Computed values

We ran r2SCAN on ThNi$_4$Al [Cmmm, #65] and found that its energy given off on taking up solid Mg is 0.02 eV per Mg atom and its mass that the first step takes up as Mg is 18.0 %. We ran r2SCAN+rVV10 with HSE06 band edges on W(110) on a bixbyite-structured Y$_2$O$_3$(110) substrate and found that its electron barrier is 1.94 eV. When amorphous La1O1.09N0.27 on GaN is calculated with dielectric-dependent PBE0 (remark: a learned potential made the glass), the theoretical insulator gap is 3.21 eV. When Co$_3$Si$_5$P [P$\bar{3}$m1, #164] (compare: mixture) is calculated with RPBE, the volume in RPBE is 13.05 Å³ per atom and the formation energy in RPBE is -0.390 eV per atom. We ran r2SCAN+rVV10 on tetragonal GeO$_2$(110)/InP(110) and found that its work of separation is 0.694 J/m², its shortest distance across is 1.70 Å and its interface dipole is 1.70 eV. We ran r2SCAN+rVV10 with HSE06 band edges on monolayer MoSSe stacked on monolayer WSe$_2$ (remark: this method failed a lab check: barrier for holes) and found that its hole barrier from the lower sheet into the upper is 0.339 eV. We ran HSE06+SOC on GaAs$_{0.5}$Sb$_{0.5}$/In$_{0.25}$Al$_{0.75}$As, (001) orientation, at the in-plane lattice constant of In$_{0.06}$Ga$_{0.94}$As and found that its electron barrier from the first layer into the second is 0.00950 eV, its hole barrier from the first layer into the second is 0.963 eV, its theoretical first layer's gap is 0.859 eV and its theoretical second layer's gap is 1.83 eV. When PbF$_2$(110)/AgAlO$_2$(10$\bar{1}$0) is calculated with r2SCAN+rVV10, the work of separation is 0.697 J/m², the shortest distance across is 1.87 Å and the interface dipole is -1.58 eV. When Ru$_5$Si$_3$(010)/SrO(100) is calculated with r2SCAN+rVV10 (remark: this method failed a lab check: work of separation), the work of separation is 1.14 J/m². When a (103)-oriented ZrCo$_2$Si$_2$ surface [I4/mmm, #139] (no spin) is calculated with r2SCAN, the work function is 4.50 eV. We ran r2SCAN+rVV10 with HSE06 band edges on Mo(110) on a ZrO$_2$(210) (polar orthorhombic hafnia type) substrate and found that its electron barrier is 1.80 eV. We ran r2SCAN+rVV10 on Pt(111)/SiC$_2$N$_4$(111) and found that its shortest distance across is 2.10 Å. When Re on BAs(110) is calculated with r2SCAN, the interface energy is 2.03 J/m². We ran r2SCAN on PbMg$_2$O$_4$ [P4$_1$22, #91] and found that its bulk modulus is 131 GPa. When Ba$_2$MgWO$_6$(100)/monoclinic Al$_2$O$_3$(100) is calculated with r2SCAN+rVV10, the work of separation is 1.92 J/m², the shortest distance across is 1.96 Å and the interface dipole is -0.863 eV. When Pt(111)/rhombohedral GeTe(11$\bar{2}$0) is calculated with r2SCAN+rVV10 (remark: this method failed a lab check: work of separation), the work of separation is 2.40 J/m².